DFT results

1. monoclinic ScHfCoSi₂ in C2/m: r2SCAN meta-GGA (remark: metallic, and in good metals electrons carry most of the heat) bulk over shear modulus 1.48, longitudinal sound speed 6.27 km/s, transverse sound speed 3.74 km/s, mean sound speed 4.14 km/s, Debye temperature 493 K, minimum lattice thermal conductivity 1.2 W/(m K)
2. half-Heusler ZrRuSb: r2SCAN meta-GGA permittivity at 633 nm (ε1) 6.8, permittivity at 633 nm (ε2) 5.7
3. orthorhombic Hf₄ZrN₆ in Cmcm: r2SCAN meta-GGA resistivity times mean free path along worst axis 39.1 ×10⁻¹⁶ Ω m²
4. CsCl-type MnHg: r2SCAN meta-GGA nearest neighbours (Mn–Hg) 2.87 Å
5. monoclinic NiPuBr₆ in C2/m: r²SCAN+U+rVV10 electron mass within layers 11 m_e, electron density of states mass 14 m_e, effective density of conduction states at 300 K 1.4e+21 per cm³, distance to the next conduction band of its spin 0.16 eV, hole mass 3.2 m_e, hole mass within layers 2.4 m_e
6. tetragonal LaRhIrGa₂ in I-4m2: r2SCAN meta-GGA electrons per atom (filled shells, La 5d) 2.0, band centre from the Fermi level (filled shells, La 5d) -2.77 eV, electrons per atom (filled shells, La 4f) 0.2, band centre from the Fermi level (filled shells, La 4f) -1.98 eV, electrons per atom (filled shells, Rh 4d) 8.3, band centre from the Fermi level (filled shells, Rh 4d) -2.52 eV
7. Sc4IrAg3 in R-3m: r2SCAN meta-GGA bulk modulus 105 GPa
8. Sr2GdCu2RuO8 in P4/mmm: r²SCAN+U volume 12.2 Å³ per atom
9. orthorhombic LaNiRu in Imma: r2SCAN meta-GGA absorption of a small sphere in water (400 to 700 nm) 11 μm²/μm³, absorption of a small sphere in water (700 to 1350 nm) 3.7 μm²/μm³
10. Ba4AuSe3 in Pm-3m: r²SCAN+rVV10 colour CIELAB (L*) 50, colour CIELAB (a*) 0.00, colour CIELAB (b*) -9, colour CIELAB (C*) 9
11. hexagonal Ag₂Bi₂Al₂S₃Cl₈ in P-62c: r²SCAN+rVV10 bulk over shear modulus 2.77, longitudinal sound speed 3.05 km/s, transverse sound speed 1.51 km/s, mean sound speed 1.69 km/s, Debye temperature 169 K, minimum lattice thermal conductivity 0.38 W/(m K)
12. tetragonal BiIn₂Te₄ in P4/nnc: r²SCAN+rVV10 shear modulus 14.1 GPa, Young's modulus 34.0 GPa, Poisson ratio 0.21, density 6.24 g/cm³, hydrostatic bulk modulus 18.8 GPa, universal anisotropy index 0.31
13. Sr6CuRu2O12 in C2/m: r²SCAN+U mean Bader charge (Sr) 1.60 e, mean Bader charge (Cu) 1.25 e, mean Bader charge (Ru) 2.07 e, mean Bader charge (O) -1.25 e
14. Ca3Sn2Si4O14 in C2/c: HSE06 hybrid DFT computed band gap 4.35 eV
15. trigonal MnPdCl₆ in P-31m: r²SCAN+U+rVV10 mean Bader basin volume (Mn) 11.2 Å³, mean Bader basin volume (Pd) 12.5 Å³, mean Bader basin volume (Cl) 28.5 Å³
16. cubic Li₂PdIn in F-43m: r2SCAN meta-GGA bulk modulus 66 GPa
17. tetragonal In₄AsSe₃ in I4/mmm: r²SCAN+rVV10 nearest neighbours (In–As) 2.82 Å, nearest neighbours (In–Se) 2.88 Å
18. hexagonal Y₃CuGa₂Al₃ in P-62m: r2SCAN meta-GGA states at the Fermi level per eV per atom of its element (Y 4d) 0.64, states at the Fermi level per eV per atom of its element (Cu 3d) 0.18, states at the Fermi level per eV per atom of its element (Ga 4s) 0.064, states at the Fermi level per eV per atom of its element (Ga 4p) 0.31, states at the Fermi level per eV per atom of its element (Al 3p) 0.29
19. tetragonal Ti₂Co₂IrPtZn₂ in P-4m2: r2SCAN meta-GGA resistivity times mean free path along worst axis 19.9 ×10⁻¹⁶ Ω m²
20. MnIn2TeO8 in Cmmm: r²SCAN+U mean Bader basin volume (Mn) 7.3 Å³, mean Bader basin volume (In) 11.1 Å³, mean Bader basin volume (Te) 8.8 Å³, mean Bader basin volume (O) 12.8 Å³
21. C14H18Cl2N2Pd in P-1: r²SCAN+rVV10 elastic constant (C11) 27.6 GPa, elastic constant (C12) 10.6 GPa, elastic constant (C13) 12.3 GPa, elastic constant (C22) 11.5 GPa, elastic constant (C23) 8.5 GPa, elastic constant (C33) 20.3 GPa
22. orthorhombic Fr₃AgF₄ in Immm: r2SCAN meta-GGA electron mass (along c) 0.40 m_e, electron mass (along b) 0.45 m_e, electron mass (along a) 0.68 m_e
23. monoclinic Ba₂Au₂In₃ in C2/m: r2SCAN meta-GGA colour CIELAB (L*) 82, colour CIELAB (a*) 1, colour CIELAB (b*) 8, colour CIELAB (C*) 8
24. orthorhombic Mn₃NiIr₄ in Pmmm: r2SCAN meta-GGA mean Bader charge (Mn) 0.89 e, mean Bader charge (Ni) 0.19 e, mean Bader charge (Ir) -0.71 e